First-principles data

When OsSi in P213 (on the lattice of FeSi) is calculated with PET-OMat-S (machine-learned potential), the lowest optical phonon at the zone centre (negative if imaginary) is 154.8 cm⁻¹.

We ran PBEsol on Sr2H2ClBr in P4mm (at p = 16 GPa) and found that its lowest optical phonon at the zone centre (negative if imaginary) is 112.8 cm⁻¹, its mean electronic relative permittivity is 4.484, its long-wavelength refractive index (mean over directions) is 2.117 and its birefringence (extraordinary less ordinary index) is 0.017.